Calculated properties

gaseous SiCl2⁺, doublet, cation of: silicon dichloride
functional: ωB97X-D3(BJ)
harmonic wavenumber (mode 1 of 3 in ascending order): 188 cm-1
harmonic wavenumber (mode 2 of 3 in ascending order): 568 cm-1
harmonic wavenumber (mode 3 of 3 in ascending order): 731 cm-1

Au1 Sn1 in #194, shear displacement by [0001] across the (112̄0) plane, interlayer distance across the slip plane: 2.18 Å
functional: RPBE on r2SCAN geometries
remark: not checked against measurements
unstable stacking fault energy (also relaxed sideways): 356 mJ/m²

gas-phase ion-pair formation e⁻ + SnHMe → SnMe⁺ + H⁻ + e⁻
functional: PBE0-D3(BJ)//ωB97X-D3(BJ)
remark: not checked against measurements
thermochemical threshold energy at 0 K: 8.69 eV

alpha-quartz SiO₂ in #154, point defect C(O), charge +2, C1 symmetry, local vibrational mode: the only one found about its light atoms, mainly a stretch of O-C
functional: DFT (r2SCAN)
remark: further local modes may be missing
share of the mode's kinetic energy (on the defect's C): 0.58
share of the mode's kinetic energy (on an O 1.27 Å from the defect's C): 0.39
angle of the motion from the c axis (for the defect's C): 35 degrees

5-atom Mo cluster on hydroxylated monoclinic HfO2(-111), with 2.3 terminal OH and 2.3 bridging OH per nm², unreacted with the surface
functional: rev-vdW-DF2
remark: the same calculation in r2SCAN+rVV10 missed its lab check; rests on an intact structure that is metastable against reacting with the surface; the flat form isn't level
energy of the heaped or upright form less the flat-lying form: -0.89 eV

one Na atom on free-standing monolayer 1H-MoS2 with O in place of both S atoms of one column, where it lands, in a periodic sheet of 81 atoms
functional: r2SCAN+rVV10
remark: the spin state depends on the k-mesh
highest filled level relative to the vacuum (on the atom's side): -3.88 eV
lowest empty level relative to the vacuum (on the atom's side): -3.80 eV

thermal ALD of CoSi on Co/Si-terminated CoSi(100) from Co(CH2CHCH2)(CO)3, then SiH2Cl2, doses: 10 Pa for 2 s then 100 Pa for 10 s, with 5 s purges
functional: a mean-field microkinetic model on rev-vdW-DF2 (worse than guessing on published processes)
remark: this model missed its lab check; growth from the precursor alone may be false; the model has no sink for the precursor's carbon, so any that stays limits growth; some by-products' volatility is assumed; unlimited, CVD-like growth from an endless supply of gas, off the film's composition, with solid C favoured; the amount may depend on the film's assumed reach
net Co growth per cycle (400 °C): 6.5 atoms/nm²
net Si growth per cycle (400 °C): 13 atoms/nm²

C-for-N substitution in a suspended h-BN monolayer
functional: r2SCAN+rVV10
remark: a lower bound, as the guest's own compounds aren't counted; not checked against measurements
formation energy when neutral (B-rich, with C from graphite): 1.79 eV
formation energy when neutral (N-rich, with C from graphite): 4.47 eV